Simulation summary

r2SCAN predicts that monoclinic Ge1 Si5 (Cm) (ε$_{biax}$ = +2.4% in the (001) plane) has a longest distance from Ge to its first shell of neighbours of 2.451 Å and a strain normal to the (001) plane of -1.091 %. r2SCAN predicts that orthorhombic Ge1 Si1 Sn2 (Pmm2) (ε$_{biax}$ = +1.5% in the (100) plane) has a longest distance from Ge to its first shell of neighbours of 2.673 Å and a strain normal to the (100) plane of -0.786 %. PBEsol predicts that monoclinic C5 Ge3 Si7 Sn1 (Pm) (ε$_{biax}$ = +1.5% in the (010) plane) has a longest distance from Ge to its first shell of neighbours of 2.640 Å and a strain normal to the (010) plane of -0.613 %. PBEsol gives TiNbGe2Si2 (F222) (-1% uniaxial strain along [010]) a longest distance from Ge to its first shell of neighbours of 2.840 Å and a mean transverse strain of 0.095 %. PBE gives orthorhombic Ge1 Ir1 Nb1 (Pnma) a longest distance from Ge to its first shell of neighbours of 2.826 Å. PBEsol gives monoclinic Ge1 O4 Sn1 (P2$_1$/c) (ε$_{biax}$ = +1% in the (001) plane) a longest distance from Ge to its first shell of neighbours of 1.976 Å and a strain normal to the (001) plane of -0.721 %. r2SCAN predicts that orthorhombic Ge1 Mo1 Si7 W3 (Amm2) (ε$_{biax}$ = +1.5% in the (010) plane) has a longest distance from Ge to its first shell of neighbours of 2.694 Å and a strain normal to the (010) plane of -0.741 %. PBEsol predicts that monoclinic Ge4 Ni1 Pd1 Pt2 (Pm) (-4.5% [001] uniaxial strain) has a longest distance from Ge to its first shell of neighbours of 2.921 Å and a mean transverse strain of 1.660 %.